First-principles data

With HSE06 hybrid DFT, we obtain for Th(SO4)(TeO3) in P21/c a calculated band gap of 5.84 eV.
Calculations on Mn3Fe4Pt6Al7 in P4mm with r2SCAN meta-GGA yield an E_form of -0.62 eV/atom.
Calculations on Cu4BeSe4 in P-42m with r2SCAN meta-GGA yield a net spin moment of 0.00 μ_B/atom.
Calculations on AgIn3As2S2 in P-4m2 with r2SCAN meta-GGA yield a net spin moment of 0.00 μ_B/atom.